1. YHTe (space group P$\bar{6}$m2), temperature: 300, bands: hse06, carriers: electrons, doping: 19: strained cells' levels (r2SCAN, without spin-orbit coupling) electron DP constant 3.0 eV
2. TlScTe$_{2}$ (space group R$\bar{3}$m), temperature: 600, bands: hse06, carriers: electrons, doping: 19: strained cells' levels (r2SCAN, without spin-orbit coupling) electron DP constant 1.2 eV
3. TlScSe$_{2}$ (space group R$\bar{3}$m), temperature: 600, bands: hse06, carriers: electrons, doping: 19: strained cells' levels (r2SCAN, without spin-orbit coupling) electron DP constant 1.6 eV
4. Be$_{2}$GeO$_{4}$ (space group P2$_{1}$/c), temperature: 300, bands: hse06, carriers: electrons, doping: 19: strained cells' levels (r2SCAN, without spin-orbit coupling) electron DP constant 4.2 eV
5. SrAgP (space group P6$_{3}$/mmc): strained cells' levels (r2SCAN, without spin-orbit coupling) electron DP constant 3.2 eV
6. RbGaSbH (space group P3m1), temperature: 300, bands: hse06, carriers: electrons, doping: 19: strained cells' levels (r2SCAN, without spin-orbit coupling) electron DP constant 6.4 eV
7. Ga$_{9}$As$_{7}$S$_{2}$Cl$_{2}$ (space group Imm2), temperature: 300, bands: hse06, carriers: electrons, doping: 19: strained cells' levels (r2SCAN, without spin-orbit coupling) electron DP constant 4.4 eV
8. Ba2TiSnO6 (space group Fm-3m), temperature: 600, bands: hse06, carriers: electrons, doping: 21: strained cells' levels (r2SCAN, without spin-orbit coupling) electron DP constant 2.6 eV